Computed values

When Co2NiSi2 in R3m is calculated with r²SCAN, the density is 7.327 g/cm³, the mean distance to the nearest neighbour is 2.291 Å, the lattice constant a is 3.783 Å, the lattice constant c is 12.76 Å and the mean distance from the Si site to its 14 nearest neighbours is 2.555 Å.

We ran r²SCAN on IrNiP in P4/nmm and found that its density of states within about 0.2 eV of the Fermi level is 0.092 states/eV per atom, its shear modulus (Hill average) is 81.36 GPa, its Young's modulus (Hill average) is 220.8 GPa, its elastic constant C11 is 340.0 GPa, its elastic constant C12 is 187.1 GPa and its elastic constant C13 is 205.8 GPa.